Calculated properties

an O vacancy near the interface of amorphous La2O3 on amorphous SiO2, 4.1 Å into the amorphous La2O3 from interface 1, at a site bonded to 4 La by DFT-r2SCAN (remark: one site in one model; a nearby site is lower; a lower state of another sort isn't counted; a lower structure may be missing; the same calculation in HSE06 missed its lab check) => transition level above valence band of amorphous La2O3 (+2/+1) 2.40 eV